Calculated properties

crystal; symmetry; method; energy of mixing from BaRuPF and BaRuAsF in the P4/nmm structure [meV/atom]
orthorhombic Ba₂Ru₂AsPF₂; Imma; DFT-PBEsol; -0.880